vdW-DF3-opt1 gives AsNS2F6 (C2/m) a calculated E$_g$ of 2.35 eV.

HSE06 gives the Mo-Pt compound MoPt$_3$ (Pm$\bar{3}$m, #221) (-0.75% biaxial strain in the (001) plane) a density of electronic states g(E) within roughly 0.2 eV on either side of the Fermi level of 0.539 states/eV per atom, a spin polarization near E$_F$ of 72.66 % and a largest atomic spin magnetic moment of 1.885 μB.

r²SCAN predicts that the Ti-Ni compound Ti$_4$Ni (I4/m, #87) has a volume of 15.5 Å³ per atom.

r²SCAN predicts that C$_{14}$H$_{12}$N$_2$Se$_4$ (P$\bar{1}$, #2) has a density of electronic states g(E) within roughly 0.4 eV on either side of the Fermi level of 0.091 states/eV per atom.

MS-B86bl predicts that titanium palladium germanide (TiPdGe) (P$\bar{6}$2m, #189) (-1% uniaxial strain along [1-100]) has a calculated E$_g$ of 0.00 eV.

r²SCAN gives H$_8$NC$_3$Cl (P2$_1$/c, #14) (+1.2% uniaxial strain along [010]) a longest H bond length in the first coordination shell of 1.096 Å.

r²SCAN predicts that the Hf-V compound Hf$_8$V (I4/mmm, #139) (remark: doubtful: it includes the strain energy of another functional's geometry) has an E$_{form}$ of 0.22 eV atom⁻¹.

r²SCAN gives tungsten chromium oxide (W$_3$CrO$_{12}$) (Cm, #8) (at 5 GPa) a lattice parameter a of 10.50 Å, a unit-cell edge length b of 10.54 Å, a lattice constant c of 3.845 Å, a calculated density of 6.208 g/cc, a mean NN distance of 1.757 Å and a shortest O–X distance (X in the first shell) of 1.597 Å.

PBEsol predicts that the Ir-Ni-Cu-Al compound IrNi$_4$CuAl$_4$ (Cm, #8) (+1.5% biaxial strain in the (100) plane) has a density of electronic states g(E) within roughly 0.2 eV on either side of the Fermi level of 0.489 states/eV per atom, an E(ε) − E(0) of 4.955 meV per atom and an average of the two in-plane principal stresses (tension taken as positive) of 3.977 GPa.

r²SCAN predicts that Ru$_3$Zr$_3$Si$_2$Ge (P$\bar{6}$, #174) has a calculated E$_g$ of 0.00 eV.

LDA gives the Ag-Cu-Co-Sn compound Ag$_2$Cu$_3$CoSn$_2$ (Pm, #6) a density of electronic states g(E) within roughly 0.2 eV on either side of the Fermi level of 0.529 states/eV per atom.

LAK gives Ti2PtNiSi2 (R3m) a calculated E$_g$ of 1.08 eV.

r²SCAN predicts that ScAgSeS (R3m, #160) (on the lattice of AgInSeS) has a calculated lowest direct bandgap of 1.939 eV.

SOGGA predicts that the Ta-Co-Ni compound TaCo$_2$Ni (I$\bar{4}$m2, #119) (+1.5% shear strain between [100] and [001]) has a magnetic moment of 0.40 μB/atom.

MS2 predicts that ScHfBi (I4/mmm) has a density of electronic states g(E) within roughly 0.2 eV on either side of the Fermi level of 0.919 states/eV per atom.

r²SCAN gives the Mn-Ta compound Mn$_3$Ta$_5$ (P4/mmm, #123) a calculated density of 14.61 g/cc, a mean NN distance of 2.650 Å, a lattice parameter a of 3.081 Å, a lattice constant c of 12.80 Å and an average nearest-neighbor distance at the 8-coordinate Mn site of 2.652 Å.